Computed values

Compound & Space group & Case & Theory & Remark & Result \\
\hline
6-atom bismuth cluster supported on monolayer PtSe$_2$ in the 1T phase & - & lowest-energy isomer identified, without surface reaction & rev-vdW-DF2 & the same calculation in r2SCAN+rVV10 missed its lab check & binding energy per atom against isolated adatoms (positive if bound) 1.56 eV; energy to detach one atom as an isolated adatom 1.81 eV; binding energy per atom against free atoms (positive if bound) 2.42 eV; energy to split into adsorbed clusters of 4 and 2 atoms 1.17 eV; energy to split into adsorbed clusters of 3 and 3 atoms 1.69 eV \\
polar orthorhombic hafnium dioxide & Pca2$_1$ & Y$_{Hf}$–Ta$_{Hf}$, charge -1, spin 1/2, about C1 symmetry, nucleus: Hf with 7 O at 2.03 to 2.24 Å, 3.39 Å from the atom with the most spin & PBEsol on HSE06 geometries & hardly checked against measurements for such a metal; the electron may be partly the host's own; the isotropic part lacks core polarization & isotropic ¹⁷⁷Hf hyperfine coupling a 9.00 MHz; axial ¹⁷⁷Hf hyperfine coupling b (A∥ = a + 2b) -0.41 MHz \\
silicon carbide & P6$_3$mc & Li interstitial at the Si-core 90° basal Shockley partial dislocation, 4H polytype, Burgers vector 1/3⟨1-100⟩, line along ⟨11-20⟩, glide plane (0001), core structure: glide set, with the double-period reconstruction, one defect per 12.3 Å of line & r²SCAN & - & distance from Li to its nearest atom (at the core, charge +1) 2.01 Å; Löwdin charge of Li (at the core, charge +1) 0.78 e; distance of its best site from the core's centre (charge +1) 1.3 Å; excess Voronoi volume of its best site in the clean core (charge +1) 4.8 % \\
interstitially incorporated Al in amorphous GeS$_2$ & - & energetically preferred site of each cell, arithmetic mean over cells & r2SCAN+rVV10 on r2SCAN geometries & not checked against measurements; a learned potential made the glass; the guest binds to a flaw of the glass in some cells; charge or spin leaves the guest in some cells; a charge between them is left out, as it didn't stay on the guest; inside a band & transition level above valence band (+3/+1) -0.59 eV \\
cubic diamond (carbon) & - & V$_{C}$–B$_{C}$, net magnetization 2 μB (q = -1), 1 μB (q = -2) & HSE & the pair isn't bound at some charges & mass-weighted displacement ΔQ between the charge states (-1/-2) 0.61 amu^½ Å; largest displacement of an atom between the charge states (-1/-2) 0.12 Å \\
Ti$_2$CN & I4$_1$/amd & point defect Ge$_{C}$, alloy with ordered site occupancies & r²SCAN & not checked against measurements & solution energy (against bulk Ge and diamond) 4.99 eV \\
bare (0001) surface of α-Al$_2$O$_3$ & - & C atom (in C9H24HfN3; bonded to 3 H and N; one of 3 alike) of the adsorbed product of the step Hf(NEtMe)4 → Hf(NEtMe)3* + NEtMe*, adsorbed at an areal density of 0.73/nm² & HSE06 ΔSCF on r2SCAN+rVV10 geometries & not checked against measurements; the product may have lower forms & core-level C 1s binding-energy shift (relative to C bonded to 3 H and N in gaseous Hf(NEtMe)4, a mean over 4 such atoms) -0.38 eV \\
reaction in which OH⁻, accompanied by N(CH$_3$)$_4$⁺, splits the Si–N bond of the silicon nitride model fragment Si(NHSiH$_3$)(NH$_2$)$_2$-NHSiH$_3$ in an aqueous medium & - & reactants plus 3 explicit H2O, preformed etchant complex conc. 1 M, associative mechanism & PBE0-D3(BJ)/SMD//B3LYP-D4 & this method missed its lab check; ωB97M-V's Si-N barriers are far below those from measured etch rates & Gibbs energy barrier at 25 °C (largest rise from the reactants or any minimum reached first) 51.1 kJ/mol; log10 of the Eyring rate per bond in s⁻¹ (25 °C, 1 mol/L of preassociated etchant) 3.8 \\
P42/nmc tetragonal Hf$_{0.5}$Zr$_{0.5}$O$_2$ containing 6.25% gallium and 6.25% phosphorus on the metal sites & - & unstressed, disorder represented by a single Hf$_{14}$Zr$_{14}$Ga$_2$P$_2$O$_{64}$ quasirandom cell & r2SCAN+rVV10 & the tetragonal cell is distorted, and is tetragonal only on average & mean Born effective charge of Ga 3.34 e; mean Born effective charge of Hf 5.23 e; mean Born effective charge of Zr 5.33 e; mean Born effective charge of P 4.10 e; mean Born effective charge of O -2.54 e \\
gallium(III) arsenide & - & V$_{Ga}$–Sn$_{Ga}$, charge-state-specific ground-state geometry & DD-r2SCAN & - & lowest principal value of the elastic dipole (positive if it expands the crystal) (charge -1, Fermi level at the valence band top) -5.5 eV; middle principal value of the elastic dipole (positive if it expands the crystal) (charge -1, Fermi level at the valence band top) -0.1 eV; highest principal value of the elastic dipole (positive if it expands the crystal) (charge -1, Fermi level at the valence band top) 0.8 eV \\
H-covered AlN(000$\bar{1}$) surface & - & reaction NH2(g) + H* → NH3(g) (abstraction by a radical) at a surface N atom, 3/4 of top-layer atoms capped by H, 1.00 nm² supercell & RPBE//r2SCAN+rVV10 & r2SCAN+rVV10 missed its lab check on barriers; the barrier may be largely the molecule's release from another site & activation barrier (from the adsorbed state) 0.33 eV; transition-state energy (relative to the separated reactants) 0.15 eV; reverse barrier (from the adsorbed products) 0.49 eV \\
amorphous In-Ga oxide (In:Ga = 1:5) & - & O atom (bonded to 1 In and 2 Ga; 3.58 Å from the defect) at interstitial H (charge -1; as H on metal; nearest metals Ga at 1.9 Å, In at 1.9 Å, Ga at 3.0 Å, Ga at 3.2 Å and Ga at 3.5 Å) & LAK on r2SCAN geometries & such values missed their lab check; a learned potential made the glass; usually not the lowest form at this charge & quadrupole coupling C_Q of ¹⁷O 4.68 MHz \\
rutile germanium oxide & - & point defect Mo$_{Ge}$, charge +1, spin 1/2, about D2h symmetry, nucleus: O with 2 Ge at 1.91 to 1.92 Å and 1 Mo at 1.92 Å, 1.92 Å from the atom with the most spin, mean of 2 alike & PBEsol on HSE06 geometries & - & isotropic ¹⁷O hyperfine coupling a 2.06 MHz; axial ¹⁷O hyperfine coupling b (A∥ = a + 2b) 1.23 MHz; quadrupole coupling eQVzz/h of ¹⁷O 4.39 MHz; net spin on the atom (in its Voronoi cell) -0.004 electrons \\
low-density a-InGaZnO$_4$ (ρ = 4.75 g/cm³) & - & O atom (neighbours Ga at 1.83 Å (which has 4 O), Zn at 1.96 Å (4 O), In at 2.18 Å (3 O); 3.1 Å from the defect) at an O vacancy holding one H (charge 0; as H on metal; the missing O was bonded to 2 In and 1 Zn; nearest metals In at 2.1 Å, Zn at 2.5 Å, In at 2.5 Å, Zn at 2.6 Å and Zn at 3.7 Å) & LAK on r2SCAN geometries & a learned potential made the glass; this form is never the stable one in HSE06 & net s spin on the atom (in its PAW sphere) 0.008 electrons; net p spin on the atom (in its PAW sphere) 0.063 electrons \\
polar orthorhombic ZrO$_2$ (space group Pca2₁) & - & (101)-oriented film under -2% epitaxial (biaxial) strain, coherent polarization switching through the tetragonal phase & DFT-LDA & not checked against measurements & switching barrier 41.4 meV per formula unit; spontaneous polarization (half the charge switched along c) 61.1 μC/cm² \\
adsorbed CH$_3$CH$_2$I → adsorbed CH$_2$CH$_2$I + adsorbed H on Ir(111) bearing 2.5 Me-amd ligands per nm² & - & 1.61 nm² cell, Me-amd: N,N'-dimethylacetamidinate & rev-vdW-DF2 & - & C-H distance in the transition state (breaking bond) 1.43 Å; magnitude of the transition state's imaginary frequency (rigid slab) 764 cm-1; net Bader charge on the adsorbate in the transition state -0.11 e; zero-point correction to the forward barrier -0.13 eV \\
Mo(110) with no preadsorbed species & - & band of the rock of CH2 bonded to C and Ru (mixed with the rock of CH3 bonded to C; the lower in wavenumber of 2 such; one mode per cell) at the reacting site after the step Ru(dmbd)(CO)3 → Ru(dmbd)(CO)2* + CO* (dmbd = 2,3-dimethylbutadiene), lateral cell size 1.1 nm² & rev-vdW-DF2 & not checked against measurements; the product may have lower forms & infrared intensity (per cell, field normal to the surface) 0.7 km/mol \\
α-cristobalite SiO2(101) with 4.9 single silanols per nm² & - & surface O atom (bonded to Si, and to Si of the adsorbate; accepting an H bond from O; 0.1 Å above the adsorbate-free surface's top heavy atom) beside the adsorbed product of the step O-SiH(NMe2)2* + O3 → O-Si(NMe2)2(OOOH)* (earlier: SiH(NMe2)3 binds at O-H and loses NMe2 as HNMe2), coverage 0.61 per nm² & r2SCAN on r2SCAN+rVV10 geometries & the product may have lower forms & Bader charge of O (ground state) -1.62 e; Bader charge of O (with the core hole, counting its charge) -0.91 e \\
PtF/Pt(111) & - & - & rev-vdW-DF2 & this method missed its lab check & formation energy (against Pt(s), HF(g) and H2(g)) 1.02 eV \\
rhombohedral bismuth triselenide & R$\bar{3}$m & point defect La$_{Bi}$ & r2SCAN+rVV10 & - & distance from the La atom to its nearest neighbour, Se (charge 0) 2.98 Å; displacement of the La atom from the lattice site (charge 0) 0.00 Å \\
H2 adsorbed on Al-terminated γ-TiAl(110) precovered with 4.4 N(CH3)2 per nm² & - & simulation cell of 1.37 nm² in the surface plane & optB88-vdW//rev-vdW-DF2 & the same calculation in rev-vdW-DF2 missed its lab check on clean surfaces & adsorption energy (negative if bound) -0.11 eV; change in adsorption energy from the clean surface (positive if weaker) -0.05 eV \\
zinc-blende-type AlN alloyed with Sr and Ge at cation fractions of 12.5% and 12.5%, respectively & - & unstressed, disorder represented by a single Al$_{36}$Sr$_6$Ge$_6$N$_{48}$ quasirandom cell & r²SCAN & not checked against measurements & lattice constant a 4.519 Å \\
bilayer of H-WSeTe (Se-W-Te from the bottom) on H-WSeTe (Te-W-Se from the bottom) in AbA CbC stacking & - & bottom-up stacking notation, uppercase anions & rev-vdW-DF2 & not checked against measurements; sensitive to the choice of valence shells & energy relative to AbA BaB stacking 14.50 meV per unit cell; interlayer spacing between the facing atomic planes 3.147 Å \\
porous organosilicate glass (SiCOH) with two methyl groups to three Si (modelled as Si27C18O45H54) & - & reaction Si-CH3 + H2S → Si-SH + CH4 of one molecule with one Si-CH3 bond, at one 1.84 Å bond picked for a low transition state, with the attacked Si bonded to 3 O and 1 C, and the leaving C to 3 H and 1 Si at angles of 111°, 111° and 112° to the bond & transition-state theory on r2SCAN+rVV10 & not checked against measurements; the glass is a bond-switching model; no tunnelling or back reaction & log10 of the prefactor in s⁻¹ (including the zero-point term, 25 °C) 11.7; log10 of the rate constant in s⁻¹ (once the molecule is beside the bond, 400 °C) -6.6; log10 of the rate per bond in s⁻¹ (in equilibrium with the gas at 1 bar, 400 °C) -10.7; log10 of the prefactor in s⁻¹ (including the zero-point term, 400 °C) 11.2; log10 of the rate constant in s⁻¹ (once the molecule is beside the bond, 900 °C) 0.8; log10 of the rate per bond in s⁻¹ (in equilibrium with the gas at 1 bar, 900 °C) -3.8 \\
bilayer of GaSe-type GaInS2 (S-Ga-In-S from the bottom) in AbbA BccB stacking & - & bottom-up stacking notation, uppercase anions & DFT-LDA & not checked against measurements & computed band gap 1.46 eV \\
gaseous Hf(NMe2)3(SMe)⁻ & - & doublet, anion of: tris(dimethylamido)(methanethiolato)hafnium & ωB97X-D3(BJ) & the ion is at best metastable & Hirshfeld charge on the Hf atom 0.46 e; least positive Hirshfeld charge on one dimethylamido ligand -0.38 e; most positive Hirshfeld charge on one dimethylamido ligand -0.31 e; Hirshfeld charge on the methanethiolato ligand -0.44 e; Hirshfeld spin population on the Hf atom 0.68; lowest Hirshfeld spin population on one dimethylamido ligand 0.03 \\
ceria (CeO2) & Fm-3m & interstitial Pd, in the growth that favours it most, with chemical potentials relative to the elements of 0 eV for Pd & r2SCAN with HSE06 band edges & a lower state may be missing; not checked against measurements & formation energy with Fermi level at valence band top (charge +3) -2.09 eV; formation energy with Fermi level at valence band top (charge +2) -0.83 eV; formation energy with Fermi level at valence band top (charge +1) 1.30 eV; formation energy with Fermi level at valence band top (charge 0) 3.81 eV; formation energy with Fermi level at valence band top (charge -1) 6.57 eV; formation energy with Fermi level in mid gap 2.80 eV \\
an O vacancy with added H near the interface of HfO2/SiO2 on Si(001) (model 2) & - & 0.8 Å into the amorphous SiO2 from interface 1, the upper (001) face of Si against SiO2 & HSE & one site in one model; a metastable level; the passivant doesn't stay bonded at the defect; includes a wider rearrangement of the stack; its depth differs with its charge; this method missed its lab check & transition level above valence band of Si (0/-1) 0.32 eV \\
the reactant complex of the gas-phase ligand exchange Hf(CH3O)2(CH3)2 + Al(CH3)3 → Hf(CH3O)(CH3)3 + Al(CH3O)(CH3)2 & - & singlet & PW6B95-D3(BJ)//ωB97X-D3(BJ) & not checked against measurements & enthalpy at 298 K relative to the separated reactants -84.9 kJ/mol \\
gallium(III) phosphide & - & V$_{P}$–N$_{P}$, charge +3, atom: N with 4 Ga at 1.95 to 2.11 Å, part of the defect & r2SCAN ΔSCF & such values missed their lab check; one k-point can split like atoms by about 0.3 eV & core-level N 1s binding-energy shift (relative to N on P's site at charge 0) 0.91 eV; initial-state part of the N 1s shift (relative to N on P's site at charge 0) 0.93 eV; final-state (screening) part of the N 1s shift (relative to N on P's site at charge 0) -0.02 eV \\
hydroxyl-covered hexagonal La$_2$O$_3$(0001) bearing 10.0 OH groups per square nanometer & - & C atom (bonded to O and 2 C) of intact adsorbed acetylacetone (enol), adsorbed at an areal density of 0.83/nm² & HSE06 ΔSCF on r2SCAN+rVV10 geometries & not checked against measurements; one of several forms of this termination; the surface is metastable, as it has a lower form; at best metastable, as a reacted form is lower; a bond of the surface opens; a little less sure, as it converged slowly & core-level C 1s binding-energy shift (relative to C bonded to O and 2 C in gaseous Hacac, 1.31, 1.38 and 1.49 Å from its heavy neighbours) -2.90 eV \\
elementary step SiH$_3$N(CH$_3$)$_2$* → SiH$_2$N(CH$_3$)$_2$* + H* on TaSi$_2$(10$\bar{1}$2) (Si termination) with N(CH$_3$)$_2$ pre-adsorbed at 3.9 per nm² & - & simulation cell of 1.53 nm² in the surface plane & RPBE//rev-vdW-DF2 & the layer rearranges into a higher form than its reference, and a lower one may exist; any barrier to entering the layer is left out; no saddle, as the path falls straight to the products & energy of the proposed path's top relative to the gas-phase reactant 1.36 eV \\